We ran Boltzmann equation in PBEsol on ZnHg$_{2}$MgTe$_{4}$ (space group I-42m, tetragonal) (temperature: 300) and found that its mean lattice thermal conductivity at 300 K by the Boltzmann equation in PBEsol is 1.43 W/(m K), its lattice thermal conductivity in its worst direction at 300 K by the Boltzmann equation in PBEsol is 1.09 W/(m K), its ratio of the best direction's lattice thermal conductivity to the worst's at 300 K by the Boltzmann equation in PBEsol is 1.45, its mean width of the phonons, as a share of their frequency, at 300 K by the Boltzmann equation in PBEsol is 3.47 % and its share of the lattice thermal conductivity that is tunnelling between modes at 300 K by the Boltzmann equation in PBEsol is 5.07 %.
When Cu$_{2}$SiTe$_{3}$ (space group Pnma, orthorhombic) (temperature: 300) is calculated with Boltzmann equation in PBEsol, the mean lattice thermal conductivity at 300 K by the Boltzmann equation in PBEsol is 1.87 W/(m K), the lattice thermal conductivity in its worst direction at 300 K by the Boltzmann equation in PBEsol is 1.62 W/(m K), the ratio of the best direction's lattice thermal conductivity to the worst's at 300 K by the Boltzmann equation in PBEsol is 1.27, the mean width of the phonons, as a share of their frequency, at 300 K by the Boltzmann equation in PBEsol is 2.68 % and the share of the lattice thermal conductivity that is tunnelling between modes at 300 K by the Boltzmann equation in PBEsol is 6.61 %.
We ran Boltzmann equation in PBEsol on CoBO3 (space group R-3c) (temperature: 300) and found that its mean lattice thermal conductivity at 300 K by the Boltzmann equation in PBEsol is 58.61 W/(m K), its lattice thermal conductivity in its worst direction at 300 K by the Boltzmann equation in PBEsol is 56.10 W/(m K), its ratio of the best direction's lattice thermal conductivity to the worst's at 300 K by the Boltzmann equation in PBEsol is 1.07, its mean width of the phonons, as a share of their frequency, at 300 K by the Boltzmann equation in PBEsol is 0.57 % and its share of the lattice thermal conductivity that is tunnelling between modes at 300 K by the Boltzmann equation in PBEsol is 0.54 %.
We ran Boltzmann equation in PBEsol on SnPbCaTe$_{3}$ (space group Imm2, orthorhombic) (temperature: 300) and found that its mean lattice thermal conductivity at 300 K by the Boltzmann equation in PBEsol is 1.82 W/(m K), its lattice thermal conductivity in its worst direction at 300 K by the Boltzmann equation in PBEsol is 1.20 W/(m K), its ratio of the best direction's lattice thermal conductivity to the worst's at 300 K by the Boltzmann equation in PBEsol is 2.46, its mean width of the phonons, as a share of their frequency, at 300 K by the Boltzmann equation in PBEsol is 3.34 % and its share of the lattice thermal conductivity that is tunnelling between modes at 300 K by the Boltzmann equation in PBEsol is 9.06 %.